{"compound": "TiNb3C3", "space_group": "R3m", "method": "PET-MAD-S 1.6 (machine-learned potential)", "lowest q = 0 optical phonon frequency ν_opt (minus sign if imaginary) [cm^-1]": 89.45}
{"compound": "Cd₂Se₅Zn₃", "space_group": "I4̄m2", "system": "(001) biaxial strain, ε = +1.2%", "method": "r²SCAN", "effective mass of electrons [m0]": 0.11}
{"compound": "F₈MgO₂V₂", "space_group": "C2/m", "system": "(001) biaxial strain, ε = +1%", "method": "CAM-B3LYP", "calculated E_gap [eV]": 8.9}
{"compound": "zinc(II) selenide", "space_group": "R3̄m", "method": "LAK", "calculated minimum direct band gap [eV]": 2.537, "lab value": "ZnSe (F-43m): band gap 2.8 eV (bulk)"}
{"compound": "Al₂MgO₆Zr", "space_group": "P3̄m1", "method": "rigid-ion Morse (force field)", "lowest q = 0 optical phonon frequency ν_opt (minus sign if imaginary) [cm^-1]": 131.3}
{"compound": "Pd₂Si₂TiZr", "space_group": "R3m", "method": "OFR2", "mean atomic volume [Å^3/atom]": 17}
{"compound": "PbHfSiO5", "space_group": "C2/c", "system": "-0.75% biaxial strain in the (100) plane", "method": "MACE-MPA-0 (machine-learned potential)", "strain energy per atom [meV per atom]": 1.487, "mean biaxial stress (tension positive) [GPa]": -2.299}
{"compound": "Cd₃S₂Te₂Zn", "space_group": "R3m", "system": "+1% (0001) biaxial strain, out-of-plane dimension fixed", "method": "HISS+SOC", "calculated minimum direct band gap [eV]": 0.979}
{"compound": "BaCuGa₂", "space_group": "Cmcm", "method": "r²SCAN+SOC", "mean atomic volume [Å^3/atom]": 23}
{"compound": "BIn₃P₄", "space_group": "R3̄m", "system": "external pressure of 6 GPa", "method": "BEEF-vdW", "remark": "doubtful: the k-mesh, or the interpolation on it, may be too coarse", "DOS within ~0.2 eV of E_F [states/eV per atom]": 0.405}
{"compound": "Al₅IrTi₄", "space_group": "P4/mmm", "method": "r²SCAN+rVV10", "mean atomic volume [Å^3/atom]": 16}
{"compound": "Al₄Ba", "space_group": "I4/mmm", "system": "(001) biaxial strain, ε = -1.5%", "method": "PET-OMAD-S (machine-learned potential)", "mean atomic volume [Å^3/atom]": 22}